DFT results

wurtzite-stannite Cu2CdSiS4, Ge at the Cu position, sublattice concentration 1/8
functional: r2SCAN+D3(BJ)
remark: doubtful: it includes the strain energy of another functional's geometry
substitution energy: 2.8 eV

Ca2W2N5(001) surface [C2/m, no. 12], 11.4 Å thick film
functional: rMS-RPBEl
electronic density of states near the Fermi level (within about 0.2 eV): 0.239 states/eV per atom

TaNbAgS4, ultrathin sheet
functional: HSE12s+SOC
remark: doubtful
workfunction: 6.1 eV

Ca2AgO6I [R3], neutral Li interstitial, 30-atom cell, from the pure elements
functional: DFT-PBEsol
defect formation energy: -1.7 eV

Ba2SO5 [C2]
functional: hybrid DFT (HSE06)
remark: doubtful: the cell and its end members may not have kept one structure
formation energy referenced to the Aea2 phases of BaO3 and BaS3: -313.9 meV atom⁻¹

Mo3CP [Cmcm, no. 63]
functional: DFT (r2SCAN)
V/N: 13 Å3/atom

Y2MnS4 [Cmc21], neutral Y vacancy (7-fold site), 28-atom cell, from the pure elements
functional: DFT (r2SCAN)
remark: not the ground state
defect formation energy: 7.7 eV

δ-Pd2Al3, Zr at the Al position (6-fold site), 11.1% Zr doping
functional: DFT (r2SCAN)
unit-cell parameter a: 4.321 angstrom
c: 5.148 angstrom
avg. dopant–NN distance (6 neighbors): 2.684 angstrom
relative change in volume per atom: 4.706 %

YZrCo2(110) surface [P4/mmm, no. 123], 6.8 Å thick film
functional: hybrid DFT (HSE06)
remark: doubtful
total magnetic moment per atom: 0.4 μ_B/atom

MnFe3Ni [R3m], (11-20) surface, 7.3 Å film
functional: DFT (r2SCAN)
electronic density of states near the Fermi level (within about 0.2 eV): 0.724 states/eV per atom
spin polarisation in the vicinity of the Fermi level: -49.79 %
maximum site-projected spin moment: 3.821 μB

MnSnSb2O8 [Cmmm, no. 65], neutral Sb vacancy, 24-atom supercell
functional: OFR2
remark: not the ground state
electronic density of states near the Fermi level (within about 0.4 eV): 0.273 states/eV per atom
spin polarisation in the vicinity of the Fermi level: 65.09 %
cell spin magnetic moment: 5 μB
maximum site-projected spin moment: 2.601 μB

Ba3Sr2Ca [Cmmm], (100) surface, 16.6 Å film
functional: optB88-vdW
workfunction: 2.5 eV

Zr2Sn3S3Se7 [Cm], sheet, 2 layers
functional: r2SCAN+D3(BJ)
cleavage energy E_cl: 0.3 J m⁻²

Sc2BiO [P4/nmm, no. 129]
functional: SevenNet-l3i5 (machine-learned potential)
elastic modulus C11: 119.7 GPa
elastic modulus C12: 132.7 GPa
elastic modulus C13: 36.58 GPa
elastic modulus C33: 182.2 GPa
elastic modulus C44: 0.24 GPa

Zr2CrZn [P4/mmm], (110) surface, 9.2 Å film
functional: BEEF-vdW
remark: doubtful: it includes the strain energy of another functional's geometry
surface energy γ: 1.8 J m⁻²

MgZnSi2Sb2As2 [C2, no. 5]
functional: mBEEF
V/N: 25 Å3/atom